DFT results

Si dangling bond (two Si and one O back bonds) near the interface of HfO2 on Si(001) with a SiO2 interlayer, 0.6 Å into the Si from interface 1, the upper (001) face of Si against SiO2, total charge 0, reaction: Si-H + H′2 → Si-H′ + HH′ by HSE06 (remark: one path at one site in one model; more than one step, with one saddle converged; this method missed its lab check) → energy at the top of the reaction barrier, taking the isolated uncharged passivated site plus H2 in vacuum as zero 2.37 eV
gas-phase dissociation SnH3(OSiMe3)⁺ → SnH3⁺ + OSiMe3 by ωB97M-V//ωB97X-D3(BJ) (remark: not checked against measurements) → energy of dissociation at 0 K 2.73 eV
reaction PtF6(g) + 5/2 SiH2Cl2(g) → PtSi(s) + 3/2 SiF4(g) + 5 HCl(g) by RPBE//rev-vdW-DF2 (remark: this method missed its lab check, putting depositions too far uphill) → ΔE_elec of reaction -13.25 eV, free energy change of the reaction at 200 °C, 1 bar of each gas -14.93 eV, free energy change of the reaction at 300 °C, 1 bar of each gas -15.27 eV, free energy change of the reaction at 400 °C, 1 bar of each gas -15.61 eV
P21/c monoclinic phase of Hf0.5Zr0.5O2 with Te dopants occupying 12.5% of cation sites, no applied stress, one SQS realization with cell contents Hf14Zr14Te4O64 by r2SCAN+rVV10 → unit-cell angle β 99.1 degrees, V per cation 35.51 Å3
α-cristobalite SiO2(101) surface with 2.4 OSi(CH3)3 and 2.4 OH groups per nm², surface O atom (bonded to H and Si, and to Al of the adsorbate; 3.3 Å below the adsorbate-free surface's top heavy atom) beside intact adsorbed AlCl3, θ = 0.61 nm⁻² by r2SCAN ΔSCF on r2SCAN+rVV10 geometries (remark: its lab check passed, but had no case like this; one of several forms of this termination) → O 1s BE (vs. E_vac of the adsorbate-free surface, one-point calibration to experiment) 539.69 eV, ΔBE(O 1s) vs. the substrate peak 2.43 eV, initial-state contribution to the O 1s core-level shift relative to the substrate peak 2.21 eV, final-state (screening) contribution to the O 1s binding energy shift from the substrate line 0.22 eV
isolated Al⁰–Nb⁰ atom pair, lowest-energy electronic solution found, head-on encounter, energy as E_CM by scalar-relativistic ωB97M-V (remark: not checked against measurements) → r_min at 1 eV 1.930 Å, r_min at 3 eV 1.770 Å, r_min at 10 eV 1.539 Å, r_min at 30 eV 1.288 Å, r_min at 100 eV 1.010 Å, r_min at 300 eV 0.740 Å
amorphous In-Ga-Zn oxide (In:Ga:Zn = 5:1:6), O atom (bonded to 4 In; 3.82 Å from the defect) at an O vacancy holding two H (charge 0; as two H on metals; the missing O was bonded to 1 In, 1 Ga and 1 Zn; nearest metals Zn at 1.9 Å, Ga at 1.9 Å, In at 2.3 Å, Zn at 3.4 Å and Zn at 3.5 Å) by r²SCAN (remark: such values missed their lab check; a learned potential made the glass) → ¹⁷O quadrupole coupling constant (C_Q) 2.00 MHz, electric field gradient asymmetry parameter 0.58
free-standing h-BN monolayer with one NO molecule on it and a four-atom pore (one N and its three neighbours removed) whose 6 edge atoms are replaced by O, at the top of the permeation barrier by r2SCAN+rVV10 → center-of-mass distance from the midplane of the sheet 0.07 Å, in-plane distance from the molecule's centre of mass to the defect centre 0.04 Å, acute angle between the line from the molecule's N to its O and the sheet's normal 6 degrees, q_Bader(molecule) -0.01 e, minimum distance between N of the molecule and O of the sheet 2.64 Å, shortest distance from the molecule's O to the sheet's O 2.61 Å